| Compound | Space group | Functional | Result | observed |
|---|---|---|---|---|
| Ga7AsP3Sb3 | R3, rhombohedral | DFT-PBE | isotropic shear modulus μ (Hill approximation) 38.54 GPa; isotropic Young's modulus in the Voigt–Reuss–Hill (VRH) scheme 94.81 GPa; single-crystal elastic constant C11 115.5 GPa; single-crystal elastic constant C12 33.04 GPa; single-crystal elastic constant C13 26.46 GPa; single-crystal elastic constant C33 123.9 GPa | - |
| tetragonal rutile tin dioxide | - | DFT-r2SCAN | lattice parameter a 4.760 Å; lattice constant c 3.201 Å | a = 4.74 Å |